{"compound": "francium silver gold sulfide (Fr2AgAu5S4)", "space_group": "P-1, triclinic", "method": "DFT-r2SCAN", "remark": "doubtful: the cell and its end members may not have kept one structure", "enthalpy of mixing ΔH_mix from the P-3m1 end members FrAg3S2 and FrAu3S2 [meV atom⁻¹]": -5.430}